We ran GGA-PBEsol on orthorhombic CoCuAl (Imma) (at 4 gigapascals) and found that its largest Co–ligand distance in the first coordination shell is 2.340 Å and its volume strain ε_V is -2.312 %.